DFT results

Calculations on neutral Al on the As site (Al(As)) (site 1 of 3) in monoclinic Al2As3Ga4P3 (space group No. 6) (24-atom cell) with DD-RSH-CAM (remark: doubtful) yield a total spin magnetic moment of the cell of 0.500 μB and a maximum spin magnetic moment on a single atom of 0.091 μB. With r2SCAN meta-GGA, we obtain for S substituting for O in CaCu3O4 (space group Cmmm) (25% S) (remark: doubtful: the moment doesn't fit the electron count, so bands are partly filled on this k-mesh) a total spin magnetic moment of the cell of 0.840 μB and a maximum spin magnetic moment on a single atom of 0.429 μB. Calculations on an Al dopant on a Co site (Al(Co)) in alpha-C4CoN6 (1 in 4) with DFT (PBEsol) yield a total spin magnetic moment of the cell of 2 μB and a maximum spin magnetic moment on a single atom of 0.796 μB. With r2SCAN meta-GGA, we obtain for a Co dopant on a Ga site (Co(Ga)) in rock-salt GaN (space group No. 225) (25% Co) (remark: doubtful: the moment doesn't fit the electron count, so bands are partly filled on this k-mesh) a total spin magnetic moment of the cell of 0.877 μB and a maximum spin magnetic moment on a single atom of 1.023 μB. Calculations on a Sn dopant on an As site (Sn(As)) (site 4 of 4) in orthorhombic ordered In0.6Al0.4P0.2As0.8 (space group No. 44) (1 in 20) with r2SCAN+D3(BJ) (remark: doubtful: the moment doesn't fit the electron count, so bands are partly filled on this k-mesh) yield a total spin magnetic moment of the cell of 0.534 μB and a maximum spin magnetic moment on a single atom of 0.085 μB. With DFT-LDA, we obtain for I substituting for Se in Mg2CuGaSe4 (space group I-42m) (1 in 20) (remark: doubtful) a total spin magnetic moment of the cell of 0.345 μB and a maximum spin magnetic moment on a single atom of 0.077 μB. With rMS-RPBEl, we obtain for a Cd dopant on a W site (Cd(W)) in 2H-S2W (space group No. 194) (1 in 8) (remark: doubtful: the moment doesn't fit the electron count, so bands are partly filled on this k-mesh) a total spin magnetic moment of the cell of 0.852 μB and a maximum spin magnetic moment on a single atom of 0.087 μB. With vdW-DF-cx, we obtain for a neutral native Ir interstitial (Ir(i)) in rhombohedral InIrMg2O6 (space group No. 146) (40-atom cell) (remark: not the ground state) a total spin magnetic moment of the cell of 3 μB and a maximum spin magnetic moment on a single atom of 0.624 μB.